Computed values

* Sc3Hf3Ti2N8 in #166: BLYP (remark: doubtful: it includes the strain energy of another functional's geometry) ΔE_mix vs. R-3m Sc3Hf5N8 and R-3m Sc3Ti5N8 13.02 meV per atom